Simulation summary

Task: estimate the PBEsol on r²SCAN geometries result for Ru impurity in trinickel silicide (Ni3Si) (Pm-3m, #221) (element-rich limits at μi = μi(pure element) or where a vacancy formation energy reaches zero, other compounds neglected) (remark: the same calculation in r2SCAN missed its lab check; this route is in doubt).
Answer: equilibrium activation energy of diffusion by Ni vacancies, from its most stable site (Ni-rich) 2.82 eV and equilibrium activation energy of diffusion by Ni vacancies, from its most stable site (Si-rich) 2.11 eV

Task: estimate the RPBE on r²SCAN geometries result for dissolved Fe in NiSi2 (Fm-3m) (rich limits set by the pure elements or spontaneous vacancies, ignoring other compounds) (remark: the same calculation in r2SCAN missed its lab check).
Answer: equilibrium activation energy of diffusion by Ni vacancies, from its most stable site (Ni-rich) 6.12 eV and equilibrium activation energy of diffusion by Ni vacancies, from its most stable site (Si-rich) 5.18 eV

Q: What does RPBE on r²SCAN geometries give for dissolved K in Ni2Al3 (P-3m1) (rich limits set by the pure elements or spontaneous vacancies, ignoring other compounds) (remark: the same calculation in r2SCAN missed its lab check; this route is in doubt)?
A: The equilibrium activation energy of diffusion by Ni vacancies, from its most stable site (Ni-rich) is 4.54 eV, the equilibrium activation energy of diffusion by Al vacancies, from its most stable site (Ni-rich) is 1.67 eV, the equilibrium activation energy of diffusion by Ni vacancies, from its most stable site (Al-rich) is 0.81 eV and the equilibrium activation energy of diffusion by Al vacancies, from its most stable site (Al-rich) is 2.89 eV.

Q: What does optB86b-vdW on r²SCAN geometries give for Re impurity in dinickel silicide (Ni2Si) (Pnma, #62) (element-rich limits at μi = μi(pure element) or where a vacancy formation energy reaches zero, other compounds neglected) (remark: the same calculation in r2SCAN missed its lab check)?
A: The equilibrium activation energy of diffusion by Ni vacancies, from its most stable site (Ni-rich) is 2.80 eV and the equilibrium activation energy of diffusion by Ni vacancies, from its most stable site (Si-rich) is 1.99 eV.